{"formula": "amorphous SiO2 with 4.1 OH per nm²", "case": "reaction [CH3O3S]* + Mo(CO)6 → [CH3O3S]Mo(CO)5* + CO at a full inhibitor layer of methanesulfonic acid (bound by MeSO3H + OH* → CH3SO3* + H2O; 3.4 per nm²), less one molecule per cell,, 1.45 nm² cell", "xc": "optB88-vdW//r2SCAN+rVV10", "remark": "not checked against measurements; one patch of a glass that a learned potential made; the slab has a lower form", "transition-state energy relative to the separated reactants [eV]": 0.53, "activation energy from the adsorbed state [eV]": 1.64, "ΔE, separated reactants → adsorbed products [eV]": 0.16, "reaction energy from the separated reactants to the separated products [eV]": 0.38}